DFT results

Crystal & Space group & Case & Theory & Cell spin magnetic moment [μ_B] & Highest spin magnetic moment among all atomic sites [μ_B] \\
\hline
nickelous oxide & R-3m & Cd substitutional on Ni (CdNi), 1 out of 14 & GGA-PBE & 2 & 1.377 \\